Calculated properties

r2SCAN run on ScIn in P4/mmm finished: intermediate-to-maximum principal plasma frequency ratio = 1, α_sol (flat surface) = 47 %, luminous transmittance in daylight (10 nm film) = 26 %, −ε_1/ε_2 at 300 nm = 0.00, reflectance at 300 nm = 42 %, polarization contrast in reflectance at 300 nm = 5 points
r2SCAN run on Na2Sr2Ag15 in R-3m, No. 166 finished: intermediate-to-maximum principal plasma frequency ratio = 0.91, α_sol (flat surface) = 18 %, luminous transmittance in daylight (200 nm film) = 0.00 %, −ε_1/ε_2 at 555 nm = 3.08, reflectance at 555 nm = 85 %, polarization contrast in reflectance at 555 nm = 11 points
r2SCAN run on La2PtAl6Ge4 in R-3m, No. 166 finished: intermediate-to-maximum principal plasma frequency ratio = 1, α_sol (flat surface) = 51 %, luminous transmittance in daylight (10 nm film) = 26 %, −ε_1/ε_2 at 532 nm = 0.00, reflectance at 532 nm = 45 %, polarization contrast in reflectance at 532 nm = 6 points
r2SCAN run on La4GeAsTe2 in R-3m, No. 166 finished: intermediate-to-maximum principal plasma frequency ratio = 1, α_sol (flat surface) = 67 %, luminous transmittance in daylight (10 nm film) = 47 %, −ε_1/ε_2 at 633 nm = 0.00, reflectance at 633 nm = 28 %, polarization contrast in reflectance at 633 nm = 2 points